Computed values

At the transition-state theory on ωB97M-V//PBE0-D3(BJ) with Lindemann falloff level, the gas-phase reaction SiFI3 → SiFI + I2 (remark: this method missed its lab check on main-group rates; spin-contaminated) shows a log10 k(T, p) in s⁻¹ for T = 300 °C, p = 100 Pa, bath gas N2 of -14.5.